Computed values

* Ag₂AlInSTe₃ (P1): revTPSS computed direct band gap 0.863 eV
* Ca₂PtNiO₆ (R3̄): hybrid DFT (HSE06) computed direct band gap 1.327 eV